CsRb2BiF6 (R3) by PBEsol+D3 → E_f -2.9 eV atom⁻¹
MgCdZnO3 (Cm) by PBEsol → E_f -1.7 eV atom⁻¹
WCu (P6_3/mmc) by PET-MAD-S 1.6 (machine-learned potential) → E_f 1.2 eV atom⁻¹
AlGa2NO7 (Cm) by r2SCAN+D3(BJ) (remark: doubtful: it includes the strain energy of another functional's geometry) → E_f -1.6 eV atom⁻¹
palladium tetrafluoride (PdF4) (I4_1md) by PET-MAD-S 1.6 (machine-learned potential) → E_f -1.4 eV atom⁻¹
VPtGa (P-62m) by PBEsol → E_f -0.4 eV atom⁻¹
CaCoPtO6 (P312) by r2SCAN+rVV10 → E_f -1.3 eV atom⁻¹
LuTaN2 (P6_3/mmc) by mBEEF → E_f -1.5 eV atom⁻¹
Ag2CaPbCl6 (R3) by LDA → E_f -1.4 eV atom⁻¹
MgZr3 (Cmcm) by r2SCAN → E_f 0.1 eV atom⁻¹
Hg4ZnS3Se2 (R3m) by PBEsol → E_f -0.3 eV atom⁻¹
LaAgAl6 (P4/mmm) by PET-OMat-S (machine-learned potential) → E_f -0.2 eV atom⁻¹
LiCu3O2 (P2) by PBEsol+D3 (remark: doubtful: it includes the strain energy of another functional's geometry) → E_f -0.7 eV atom⁻¹
Si2GeAl (Cm) by rMS-RPBEl → E_f 0.3 eV atom⁻¹
Hf2Sn2Se5S3 (Cm) by TM (remark: doubtful: it includes the strain energy of another functional's geometry) → E_f -1.0 eV atom⁻¹
MgAs2O6 (P-31m) by LDA → E_f -1.8 eV atom⁻¹
KZrAsO5 (C2/c) by AM05 → E_f -2.2 eV atom⁻¹
CsRbPb2I6 (Pmn2_1) by AM05 (remark: doubtful: it includes the strain energy of another functional's geometry) → E_f -1.1 eV atom⁻¹
MgHf2Sn (P4/mmm) by revTPSS → E_f -0.2 eV atom⁻¹
InGa4N4Sb (Cm) by PET-OMAD-S (machine-learned potential) → E_f -0.2 eV atom⁻¹
Ti4RhPd (P4/mmm) by AM05 → E_f -0.5 eV atom⁻¹
Zr6C3N2 (C2/m) by WC (remark: doubtful: it includes the strain energy of another functional's geometry) → E_f -1.4 eV atom⁻¹
Pt2Ni2AgIrAl6 (I4mm) by HSE06 → E_f -0.8 eV atom⁻¹
AgBaIrH6 (F-43m) by RPA@r2SCAN → E_f -0.3 eV atom⁻¹
AlClBrI (P2_1/m) by SCAN (remark: doubtful: it includes the strain energy of another functional's geometry) → E_f -1.2 eV atom⁻¹
CdMnTe2 (Pmm2) by MACE-MPA-0 (machine-learned potential) (remark: not the ground state) → E_f -0.3 eV atom⁻¹
SrCaZr2N4 (P4mm) by PET-OMAD-S (machine-learned potential) → E_f -1.5 eV atom⁻¹
La3N2S (P-3m1) by PBEsol → E_f -1.7 eV atom⁻¹
W3Al2Si4 (C2) by r2SCAN → E_f -0.3 eV atom⁻¹
Li2CdSiSe4 (I-42m) by r2SCAN → E_f -1.0 eV atom⁻¹
ordered In0.5Ga0.5Te (P3m1) by rVV10 → E_f -0.3 eV atom⁻¹
BaMn2As2O (P4/mmm) by PBEsol → E_f -0.9 eV atom⁻¹